Calculated properties

V3B2 [P4/mbm], -1.6% biaxial strain in the (001) plane | r²SCAN | N(E) within ~0.2 eV of EF: 0.307 states/eV per atom | strain energy: 10.03 meV per atom | average in-plane normal stress (+ tensile, − compressive): -10.51 GPa
ordered Ba0.5Sr0.5AuSBr [P4mm, tetragonal] | r²SCAN | N(E) within ~0.2 eV of EF: 0.409 states/eV per atom
1T-NbS2 [P-3m1], -1% uniaxial strain along [0001] | r2SCAN+rVV10 | N(E) within ~0.2 eV of EF: 0.598 states/eV per atom | Fermi-surface average of vF: 4.560 10⁵ m/s
Hf3Co2Li3 [P-62m] | GGA-PBEsol | N(E) within ~0.2 eV of EF: 0.778 states/eV per atom
V2TiSSe5 [P3m1, trigonal] | r2SCAN+SOC | N(E) within ~0.2 eV of EF: 0.441 states/eV per atom | max. atomic spin moment ms: 1.343 Bohr magnetons | largest orbital moment magnitude on any atom: 0.025 Bohr magnetons
PbMgBa6O2 [Fm-3m, cubic], -1% isotropic strain within the (001) plane | MS0 | N(E) within ~0.2 eV of EF: 0.879 states/eV per atom
Al3CoNi2 [Cmmm, orthorhombic] | WC | N(E) within ~0.2 eV of EF: 0.576 states/eV per atom
ordered Hf0.5Zr0.5IrCoIn [P-4m2, tetragonal], -2.4% biaxial strain in (001), no Poisson relaxation | LDA | N(E) within ~0.2 eV of EF: 0.620 states/eV per atom | spin polarization near the Fermi level: -0.16 % | max. atomic spin moment ms: 0.612 Bohr magnetons | MAE (positive for easy axis): -0.031 meV per atom | MAE per unit volume (positive for easy-axis anisotropy): -0.340 MJ/m³ | orbital magnetic moment of the most magnetic element: 0.017 Bohr magnetons
Pt2UP2 [P4/nmm, tetragonal] | r²SCAN | N(E) within ~0.2 eV of EF: 0.924 states/eV per atom | spin polarization near the Fermi level: 69.72 % | max. atomic spin moment ms: 2.425 Bohr magnetons
Mo4CrMn3 [P4/mmm], +3% biaxial strain in the (001) plane | mBEEF (remark: doubtful) | N(E) within ~0.2 eV of EF: 0.921 states/eV per atom | spin polarization near the Fermi level: 37.63 % | max. atomic spin moment ms: 2.976 Bohr magnetons
CaLaSe2 [P4/mmm], +1.5% biaxial strain in the (001) plane | HSE06 | N(E) within ~0.2 eV of EF: 0.264 states/eV per atom | Fermi-surface average of vF: 8.639 10⁵ m/s | strain energy: 6.122 meV per atom | average in-plane normal stress (+ tensile, − compressive): 2.301 GPa
Ta3Hf2N4 [P-3m1, trigonal] | GGA-PBEsol | N(E) within ~0.2 eV of EF: 0.306 states/eV per atom
VTi2SSe5 [P3m1, trigonal], +1.5% shear, axes [11-20] and [1-100] | rev-vdW-DF2 | N(E) within ~0.2 eV of EF: 0.411 states/eV per atom | spin polarization near the Fermi level: 27.21 % | max. atomic spin moment ms: 1.081 Bohr magnetons | strain energy: 0.563 meV per atom | σ_shear: 0.612 GPa
Ni2SrO6 [P-31m, trigonal], in the unit cell of SrPt2O6 | GGA-PBEsol | N(E) within ~0.2 eV of EF: 0.866 states/eV per atom | spin polarization near the Fermi level: -93.45 % | Voigt–Reuss–Hill shear modulus: 31.02 GPa | Young's modulus E in the Hill approximation: 76.07 GPa | elastic tensor component C11: 115.0 GPa | elastic tensor component C12: 30.18 GPa
Cd3SnO [Pm-3m] | OFR2 | N(E) within ~0.2 eV of EF: 0.381 states/eV per atom
AuMn4Ta [F-43m, cubic] | LDA | N(E) within ~0.2 eV of EF: 1.509 states/eV per atom | max. atomic spin moment ms: 0.000 Bohr magnetons
CdPd5 [C2/m, monoclinic] | r2SCAN+SOC | N(E) within ~0.2 eV of EF: 1.282 states/eV per atom
ZrNbSi2Bi2 [P4mm] | optB88-vdW (remark: doubtful) | N(E) within ~0.2 eV of EF: 0.322 states/eV per atom
Ru2Al3 [I4/mmm], +0.75% uniaxial strain along [100] | GGA-PBEsol (remark: doubtful: the average over energy may be far from the value at the Fermi level itself, and can even change the other way) | N(E) within ~0.2 eV of EF: 0.263 states/eV per atom
Ag7Cu [P4/mmm], +1% biaxial strain in the (110) plane | mBEEF | N(E) within ~0.2 eV of EF: 0.270 states/eV per atom
Sn3Mg4 [Immm, orthorhombic], +1.8% shear, axes [100] and [010] | HSE06 | N(E) within ~0.2 eV of EF: 0.321 states/eV per atom | strain energy: 0.386 meV per atom | σ_shear: 0.286 GPa
Ni3Ir5 [I-4m2, tetragonal], -2.4% isotropic strain within the (001) plane | TM | N(E) within ~0.2 eV of EF: 1.466 states/eV per atom
Al4GaN2As3 [R3m, rhombohedral] | GGA-PBEsol | N(E) within ~0.2 eV of EF: 0.077 states/eV per atom
ordered Hf0.5Zr0.5Fe2 [F-43m, cubic], +2% strain applied along the [001] axis | GAM | N(E) within ~0.2 eV of EF: 0.554 states/eV per atom | spin polarization near the Fermi level: -0.46 % | max. atomic spin moment ms: 2.223 Bohr magnetons